## CH3-functionalized a-SiO2 with 4.1 Si-CH3 sites per nm², Cl atom (bonded to Zr; Cl-Zr 2.41 Å; one of 2 alike) of intact adsorbed ZrCl4, adsorbed at a surface density of 0.69 × 10¹⁴ per cm²
HSE06 ΔSCF on r²SCAN+rVV10 geometries results
remark: its lab check passed, but had no case like this; one small patch, and a learned potential made the glass; at best metastable, as a reacted form is lower
binding energy Eb of the chlorine 2p3/2 level with respect to the vacuum level of the surface without adsorbates (calibrated to one measured line): 203.19 eV

## amorphous InGaZnO4 quenched at 270 K/ps, 24 In atoms, non-defective cell, melt-quench realization 4
LAK on r²SCAN geometries results
remark: such values missed their lab check, which had only other elements; a learned potential made the glass
average absolute nuclear quadrupole coupling constant C_Q of ¹¹⁵In across all sites: 198 MHz
mean absolute value of C_Q (e²qQ/h) for ¹¹⁵In in the 11 InO5 polyhedra: 215 MHz
mean absolute value of C_Q (e²qQ/h) for ¹¹⁵In in the 12 InO6 polyhedra: 190 MHz

## SiH2Cl adsorbed on Si-terminated MnP-type RhSi(011) (axes b < a < c)
RPBE//rev-vdW-DF2 results
remark: the same calculation in rev-vdW-DF2 missed its lab check; some starts fell apart, so it may be short-lived
E_form (ref. SiH4(g), HCl(g), H2(g)): -1.35 eV

## 4H-SiC (P63mc), La on C's site, on the 2b site with 4 Si neighbours at a mean 1.88 Å, with the pure elements as reservoirs
rev-vdW-DF2 with HSE06 band edges results
remark: not converged with the cell's size; not checked against measurements
formation energy for EF in the middle of the band gap: 11.23 eV
ground-state defect charge for EF − EV = Eg/2: 2 e

## reaction CH* → C* + H* on Al-terminated γ-TiAl(110)
r²SCAN+rVV10//rev-vdW-DF2 results
remark: not checked against measurements; the slab's lower magnetic state isn't used
reaction energy with each species adsorbed separately: -0.05 eV

## a-InGaZnO (In:Ga:Zn = 1:2:1), O atom (bonded to 1 In and 2 Ga at 1.84 to 2.08 Å), non-defective cell, melt-quench realization 3
HSE06 on r²SCAN geometries results
remark: such values missed their lab check; a learned potential made the glass
nuclear quadrupole coupling constant C_Q of ¹⁷O: 6.83 MHz

## monoclinic HfO2 (P21/c), diffusion of interstitial fluorine, path: the lowest for long-range travel within one plane, charge -1
DFT (r2SCAN) results
remark: not checked against measurements
minimum eigenvalue of ΔPij = Pij(saddle) − ⟨Pij(ground state)⟩, averaged over orientations, P being the elastic dipole tensor (positive for expansion): 5.2 eV
second-largest eigenvalue of the migration dipole tensor P_sad − ⟨Pgs⟩, ground state averaged over its orientations, positive sign for dilation: 15.4 eV
largest principal value of the saddle-point elastic dipole tensor relative to the orientationally averaged ground-state dipole tensor (positive for lattice expansion): 20.5 eV

## amorphous SiBCN with 8 at.% H (Si28B24N54C8H10 model), reaction Si-C + HF → Si-F + H-C of one molecule with one Si-C bond, one bond picked for low TS energy, r = 1.82 Å, attacked Si coordination: 3 N + 1 C, leaving C coordination: 1 B + 2 Si (106°, 133° to the bond)
PBE0-D3(BJ) on r²SCAN+rVV10 geometries results
remark: the same calculation in r2SCAN+rVV10 missed its lab check on reaction energies; the glass is a bond-switching model; other bonds change too; this glass's gap and easiest reactions may be those of defects; the attacked bond doesn't fully break; counted from a lower form of the glass
reaction energy relative to the gas-phase molecule and the pristine glass (negative = exothermic): -1.37 eV

## amorphous Al2O3 with 7.2 OH per nm², MoO2Cl2 adsorbed on a full inhibitor layer of trichloro(propyl)silane (bound by Si(nPr)Cl3 + H* → SiC3H7Cl2* + HCl; 2.7 per nm²), less one molecule per cell,, 1.11 nm² cell
transition-state theory on optB88-vdW//r²SCAN+rVV10 results
remark: not checked against measurements; one patch of a glass that a learned potential made; the slab has a lower form; with estimated vibrations
kB T² d ln k_des/dT for molecular desorption at 400 °C: 1.12 eV
log10 of the rate coefficient for molecular desorption in s⁻¹ at 250 °C: 7.6
log10 of the rate coefficient for molecular desorption in s⁻¹ at 400 °C: 10.0
log10 of the rate coefficient for molecular desorption in s⁻¹ at 550 °C: 11.5

## substitutional Cu atom in the top layer of Ru(10-10)
rev-vdW-DF2 results
height of the copper atom over the uppermost atoms of the pristine surface: 0.02 angstrom
distance of Cu from the ideal lattice position: 0.02 angstrom
closest copper–ruthenium contact distance: 2.62 angstrom
QTAIM charge of Cu: 0.02 e
greatest distance moved by a host atom: 0.04 angstrom

## Cu2O(100) with a bridging OH density of 5.6 nm⁻², as a model of the native oxide on Cu, reaction O-H* + MoOCl4 → O-MoOCl3* + HCl, supercell area 1.43 nm², p_gas = 10 Pa
transition-state theory on optB88-vdW//r²SCAN+rVV10 results
remark: r2SCAN+rVV10 missed its lab check on sticking probabilities; a spin crossing wasn't calculated; with estimated vibrations
log10 of the rate constant of the reverse reaction in s⁻¹ at 250 °C: 11.6
log10 of the reaction probability at 250 °C: 0.0

## polar orthorhombic (Pca21) ZrO2 with Si on 6.25% of the cation sites, (001) film, -1% biaxial strain, one Zr30Si2O64 SQS
r²SCAN+rVV10 results
average volume per cation: 33.43 Å^3
avg. polar displacement of anions vs. ideal fluorite lattice sites: 0.225 angstrom
mean in-plane stress (tensile positive): -4.1 GPa

## a-InGaZnO (In:Ga:Zn = 5:1:3), Ga atom (bonded to 4 O; 3.54 Å from the defect) at interstitial H (charge +1; as a hydroxyl; nearest metals Zn at 2.4 Å, In at 2.5 Å, In at 2.8 Å, In at 3.0 Å and In at 3.1 Å)
LAK on r²SCAN geometries results
remark: such values missed their lab check; a learned potential made the glass; the sign means little, as η is near 1
gallium-71 quadrupolar coupling C_Q: 17.9 MHz

## freestanding (011)-oriented monoclinic Hf0.5Zr0.5O2 (P21/c) thin film with a thickness of 8 cation layers, ordering: alternating Hf/Zr planes, surface substitution: O → NH, 1 per face per cell, cell area: 38 Å²
r²SCAN+rVV10 results
remark: not checked against measurements; sensitive to the arrangement of H
effective co-ordination number of cation layer 1, counting inwards from the face whose vacuum level is higher: 5.3
effective co-ordination number of cation layer 2, counting inwards from the face whose vacuum level is higher: 6.2
effective co-ordination number of cation layer 3, counting inwards from the face whose vacuum level is higher: 6.8
effective co-ordination number of cation layer 4, counting inwards from the face whose vacuum level is higher: 6.8
effective co-ordination number of cation layer 5, counting inwards from the face whose vacuum level is higher: 6.8
effective co-ordination number of cation layer 6, counting inwards from the face whose vacuum level is higher: 6.8

## aqueous reaction SiF-NH + H2O (Si–N cleavage, assisted by H3PO4) at a corner of the Si3N4 model cage Si4(NH)6 with H termination of the other corners, plus 3 explicit H2O, etchant conc. 1 M, proceeding associatively
ωB97M-V/SMD//B3LYP-D4 results
remark: this method missed its lab check
Gibbs energy change ΔG for forming the prereaction complex from the separated reactants at 25 °C: 13.0 kJ/mol
Gibbs energy of activation Δ‡G for TS1 measured from the isolated reactants (formation of the Si-O bond, 25 °C): 23.0 kJ/mol
G(first intermediate, adduct) − G(separated reactants) at 25 °C: 5.2 kJ/mol
relative Gibbs energy of the adduct INT2 (25 °C, separated reactants as zero): -11.0 kJ/mol
Gibbs free energy of the third intermediate (adduct) relative to the separated reactants at 25 °C: -40.3 kJ/mol
ΔG(TS4) vs. separated reactants (Si–N cleavage, 25 °C): -34.8 kJ/mol

## the gas-phase reaction Zr(MeCp)(OEt)3 → Zr(MeCp)(OEt)2 + OEt
PBE0-D3(BJ) results
remark: not checked against measurements
reaction enthalpy for bond cleavage at 298 K: 424.2 kJ/mol
ΔS(298 K, 1 bar) for the reaction: 200 J/(mol K)

## a-InGaZnO (In:Ga:Zn = 1:1:2), O atom (bonded to 2 In and 2 Zn at 2.02 to 2.26 Å), non-defective cell, melt-quench realization 2
LAK on r²SCAN geometries results
remark: such values missed their lab check; a learned potential made the glass; the sign means little, as η is near 1
nuclear quadrupole coupling constant C_Q of ¹⁷O: 2.86 MHz

## orthorhombic IrSi, r2SCAN-relaxed structure, b < a < c
LAK + Boltzmann transport with a constant mean free path results
remark: not checked against measurements; the lattice has imaginary phonons at 295 K in one or more functionals
three-axis-averaged transverse orbital Δρ/ρ(0) at Bℓ = 100 T nm (ℓ the mean free path): 0.79 %
three-axis-averaged transverse orbital Δρ/ρ(0) at Bℓ = 1000 T nm (ℓ the mean free path): 26 %
orbital Δρ∥/ρ0 averaged over three axes at Bℓ = 100 T·nm: 0.23 %
orbital Δρ∥/ρ0 averaged over three axes at Bℓ = 1000 T·nm: 8.7 %

## RhH(CO)4 + HCl → RhCl(CO)4 + H2 (gas-phase protonolysis)
ωB97M-V//ωB97X-D3(BJ) results
remark: this method missed its lab check on transition metals' reaction enthalpies
enthalpy change of the reaction at 298 K: 6.1 kJ/mol
ΔG_rxn (100 °C, 1 bar): 13.9 kJ/mol
ΔG_rxn (200 °C, 1 bar): 15.9 kJ/mol
ΔG_rxn (300 °C, 1 bar): 17.7 kJ/mol
ΔG_rxn (400 °C, 1 bar): 19.4 kJ/mol

## clean Mo(110), reaction GaCl3 → GaCl2* + Cl* at a full inhibitor layer of (dimethylamino)trimethylsilane (bound by SiMe3(NMe2) → SiC5H14N* + ½ H2; 2.0 per nm²), supercell area 1.54 nm², p_gas = 10 Pa
transition-state theory on r²SCAN+rVV10 results
remark: not checked against measurements; a lower path may exist; from a constrained structure, not a true saddle; other bonds change too; the inhibitors move aside, over an unknown barrier; the top may be a constrained point on the way into the layer; with estimated vibrations
lg(r_net / s⁻¹) per site, competing pathways excluded, T = 150 °C: -9.9
lg(r_net / s⁻¹) per site, competing pathways excluded, T = 250 °C: -5.4
lg(r_net / s⁻¹) per site, competing pathways excluded, T = 350 °C: -2.4

## near-interface Si dangling bond backed by three Si, SiO2 on Si(001), model 3, 0.8 Å into the Si from interface 2, total charge +1, reaction: Si-H + H on an anion → bare Si + H2
HISS results
remark: one path at one site in one model; the H2 is bound to the site; the same calculation in HSE06 missed its lab check
reverse activation energy: 0.31 eV

## non-crystalline WO3 bearing 4.1 surface OH per nm² to mimic the native oxide of W metal in comparison with non-crystalline HfO2 bearing 6.7 surface OH per nm², initial uptake of MoO2Cl2 after the inhibitor butanethiol (100 Pa; a full layer wherever it stays), precursor partial pressure 10 Pa
transition-state theory on optB88-vdW//r²SCAN+rVV10 (no better than guessing on published processes) results
remark: r2SCAN+rVV10 missed its lab check on sticking probabilities; first steps on ideal surfaces, not a film's selectivity; one patch of a glass that a learned potential made; the limits are for a further step that takes 1 s or no time; this approach missed its lab check on selectivity; uptake on oxidised W is rough
lower bound on log₁₀(r_W,ox/r_HfO2) for oxidized W at 250 °C: -2.3
upper bound of the log10 uptake-rate ratio of oxidised W to HfO2 at 250 °C: 2.6

## [Ru(HO2)2(H2O)4]⁺(aq) + HO2⁻(aq) ⇌ [Ru(HO2)3(H2O)3](aq) + H2O, ligand, in any protonation state: peroxide
ωB97M-V/SMD//B3LYP-D4 with no outer waters results
remark: this method missed its lab check; the method's mean absolute error on like measurements is 8.1 log units
log K for binding at 25 °C: 15.1
standard Gibbs free energy of reaction at 25 °C: -86.4 kJ/mol

## a free-standing (-101) film of 8 cation layers cut from monoclinic (P21/c) ZrO2, with 2 × (O replaced by 2 F) on each face per 35 Å² cell
r²SCAN+rVV10 results
remark: the same calculation in HSE06 missed its lab check; the k-mesh can miss a band edge
mean bulk-based ionization potential (IP) of the top and bottom surfaces: 8.55 eV